{"compound": "Pca21 HfO2(210) on P3121 AlPO4(10-10)", "method": "r²SCAN+rVV10 with HSE06 band edges", "E_v(HfO2) - E_v(AlPO4) [eV]": 4.01, "E_c(HfO2) - E_c(AlPO4) [eV]": 2.21}
{"compound": "ZnSe (110) [F-43m] grown on AlInAs2 (112) [P-4m2] [zincblende (110)], lattice match 2", "method": "r²SCAN+rVV10", "work of separation [J/m²]": 1.33, "minimum film–substrate interatomic distance [angstrom]": 2.41, "interface dipole energy [eV]": 0.02}
{"compound": "Pb (001)/rutile-type GeO2 (101)", "method": "r²SCAN+rVV10", "interfacial separation [angstrom]": 1.96}
{"compound": "a-Al2O3/Ru3Tl interface", "method": "r²SCAN", "remark": "a learned potential made the glass; this method failed a lab check: effective work function on HfO₂", "effective gate work function φ_m,eff [eV]": 4.144}